## monoclinic Cd₂MgO₄Zn in Pm, +3% [001] uniaxial strain, lateral dimensions fixed
HSE06@PBE results
calculated minimum vertical band gap: 1.928 eV

## tetragonal AgLuS₂ in I4₁/amd, (100)-plane biaxial strain: +1.6%
HSE06@PBE results
calculated minimum vertical band gap: 3.045 eV

## Sn2GeSi3N8 in Pm, -2% biaxial strain in the (001) plane
PBE+D3 results
calculated minimum vertical band gap: 2.014 eV

## Cd2TeSe in P-4m2, -3.6% biaxial strain in the (110) plane, other dimensions held
GGA-PBEsol results
calculated minimum vertical band gap: 0.498 eV

## trigonal CdHgS₂ in P3m1
WC results
calculated minimum vertical band gap: 0.146 eV

## monoclinic AlGaIn₂N₄ in P2₁, +3% shear, axes [100] and [010]
HSE results
calculated minimum vertical band gap: 1.906 eV

## monoclinic BiSbSeTe₂ in Cm
r²SCAN+rVV10 results
remark: doubtful: the gap is so narrow that the bands may be crossed or inverted
calculated minimum vertical band gap: 0.124 eV

## tetragonal MoO₆W in P4cc, (001)-plane biaxial strain: -2.4%
HSE06@PBE results
calculated minimum vertical band gap: 2.632 eV